First-principles data

Sr2Cu2MgO2Se2 (I4/mmm) by r2SCAN+rVV10 → conduction-band effective mass 0.23 m₀
Cu2ZnSiS2Se2 (Fmm2) by BLYP → conduction-band effective mass 0.11 m₀
AlSc2In3N6 (P3m1) by PBEsol (remark: doubtful) → conduction-band effective mass 0.45 m₀
RbSrTlCl6 (P312) by r2SCAN → conduction-band effective mass 1.11 m₀
CsSrIrH6 (F-43m) by r2SCAN → conduction-band effective mass 0.89 m₀
MgGa2Se4 (R-3m) by mTASK → conduction-band effective mass 0.20 m₀
Ga2In2BN5 (Imm2) by r2SCAN → conduction-band effective mass 0.14 m₀
Na3TaSe4 (I-42m) by r2SCAN+D3(BJ)-ATM → conduction-band effective mass 1.07 m₀